Calculated properties

Within r2SCAN meta-GGA, Ti3Ru4Al (space group I4/mmm) is found to have a volume of 14.1 Å³ per atom.